First-principles data

clean Si(111)-2×2 with adatoms, band of the Si-H stretch of SiH bonded to four Si (one mode per cell) at the reacting site after the step SnH4(g) → SnH3* + H* (at an adatom and the nearest rest atom (bare Si and bare Si)), 1.5 nm² cell / DFT-PBEsol (remark: not checked against measurements; the product may have lower forms) / infrared intensity per cell for polarization perpendicular to the surface 42 km/mol
OH-terminated α-cristobalite SiO2(101) with 4.9 single Si-OH groups per nm², band of the antisymmetric C-H stretch of CH3 bonded to C (the lower in wavenumber of 2 such; 2 modes per cell) at the reacting site after the step O-H* + Hf(MeCp)2Me(OMe) → O-Hf(MeCp)2(OMe)* + CH4, 1.6 nm² cell / r2SCAN+rVV10 (remark: not checked against measurements; the product may have lower forms) / infrared intensity per cell for polarization perpendicular to the surface 0.3 km/mol